First-principles data

reaction Ru(Me-amd)2(CO)2* → Ru(Me-amd)(CO)2* + Me-amd* on Ru(10-15) precovered with 10.6 B per nm², 1.69 nm² cell, Me-amd: N,N'-dimethylacetamidinate by r2SCAN+rVV10//rev-vdW-DF2 (remark: the same calculation in rev-vdW-DF2 missed its lab check on clean surfaces' barriers; the surface itself rearranges; the search may have missed a lower arrangement of the layer; only an estimate, as no saddle converged) -> transition-state level on the energy profile, with the gas-phase reactant as zero -3.50 eV
dissociation of adsorbed SiBr2Cl2 to adsorbed SiBr2Cl and Cl on Sc/Si-terminated ScSi(010) (unit cell with c < a < b) by r2SCAN+rVV10//rev-vdW-DF2 (remark: the same calculation in rev-vdW-DF2 missed its lab check; it probably has a faster way to split; only an estimate, as no saddle converged; a reactant or product has no intact minimum) -> transition-state level on the energy profile, with the gas-phase reactant as zero -0.45 eV
reaction HI* → H* + I* on Ir(111) precovered with 1.9 (Cp) per nm², slab cell with a surface area of 1.61 nm² by RPBE//rev-vdW-DF2 (remark: the layer has a lower arrangement that the search missed; counts from the reactant's rearranged layer; the top may be too high, as its layer is in a higher form than the reactant's; any barrier to entering the layer is left out; the saddle is mainly another motion than the bond's breaking) -> transition-state level on the energy profile, with the gas-phase reactant as zero 0.39 eV
SiHI2–H bond-breaking step SiH2I2* → SiHI2* + H* on Si-terminated TaSi2(10-12) with 7.9 CH3 nm⁻² preadsorbed, slab cell with a surface area of 1.53 nm² by rev-vdW-DF2 (remark: this method missed its lab check on clean surfaces' barriers; the layer has a lower arrangement that the search missed; the surface itself rearranges; the saddle is mainly another motion than the bond's breaking) -> transition-state level on the energy profile, with the gas-phase reactant as zero 0.22 eV
the reaction SiH3CH3* → SiH2CH3* + H* on Si-terminated IrSi(011) (axes b < a < c) precovered with 5.1 F per nm², 1.57 nm² cell by RPBE//rev-vdW-DF2 (remark: any barrier to entering the layer is left out) -> transition-state level on the energy profile, with the gas-phase reactant as zero 0.23 eV
conversion of adsorbed Rh(acac)3 into adsorbed Rh(CH3C(O)CHC(CH2)O)(acac)2 plus adsorbed H on Rh(211) covered beforehand with 5.6 NH per nm², 1.78 nm² cell, acac: acetylacetonate by optB88-vdW//rev-vdW-DF2 (remark: the same calculation in rev-vdW-DF2 missed its lab check on clean surfaces' barriers; any barrier to entering the layer is left out) -> transition-state level on the energy profile, with the gas-phase reactant as zero -0.95 eV
the reaction HCOOH* → HCO* + OH* on Mo(321) precovered with 1.8 acac per nm², 1.67 nm² cell, acac: acetylacetonate by rev-vdW-DF2 (remark: this method missed its lab check on clean surfaces' barriers; the layer has a lower arrangement that the search missed; any barrier to entering the layer is left out) -> transition-state level on the energy profile, with the gas-phase reactant as zero -1.49 eV
the reaction Al(CH3)2Cl* → Al(CH3)2* + Cl* on Al/Ni-terminated NiAl(110) precovered with 8.5 CO per nm², 0.94 nm² cell by optB88-vdW//rev-vdW-DF2 (remark: the same calculation in rev-vdW-DF2 missed its lab check on clean surfaces' barriers; the saddle has no imaginary mode on a rigid slab; any barrier to entering the layer is left out) -> transition-state level on the energy profile, with the gas-phase reactant as zero -0.42 eV
the reaction W((CH3)3CN)2(N(CH3)2)2* → W(CH3C(CH2)(CH3)N)((CH3)3CN)(N(CH3)2)2* + H* on Si-terminated tetragonal WSi2(112) by r2SCAN+rVV10//rev-vdW-DF2 (remark: the same calculation in rev-vdW-DF2 missed its lab check) -> transition-state level on the energy profile, with the gas-phase reactant as zero -1.88 eV
the reaction Al(N(CH3)2)2(Cp)* → Al(N(CH3)2)(Cp)* + N(CH3)2* on Al/Ru-terminated RuAl(110) by r2SCAN+rVV10//rev-vdW-DF2 (remark: the same calculation in rev-vdW-DF2 missed its lab check; the slab's lower magnetic state isn't used) -> transition-state level on the energy profile, with the gas-phase reactant as zero -3.16 eV
the reaction Co(CH2CHCH2)(CO)3* → Co(CH2CHCH)(CO)3* + H* on Co/Si-terminated CoSi(100) precovered with 2.6 N(CH3)2 per nm², 1.56 nm² cell by rev-vdW-DF2 (remark: this method missed its lab check on clean surfaces' barriers) -> transition-state level on the energy profile, with the gas-phase reactant as zero -1.22 eV, change in transition-state energy from the clean surface, with both energies relative to the gas 0.23 eV
reaction Cu(acac)2* → Cu(acac)* + acac* on Al-terminated θ-CuAl2(001) precovered with 1.6 CH3CH(CH2)CH3 per nm², 1.83 nm² cell, acac: acetylacetonate by r2SCAN+rVV10//rev-vdW-DF2 (remark: the same calculation in rev-vdW-DF2 missed its lab check on clean surfaces' barriers; the surface itself rearranges; counts from the reactant's rearranged layer) -> transition-state level on the energy profile, with the gas-phase reactant as zero -4.98 eV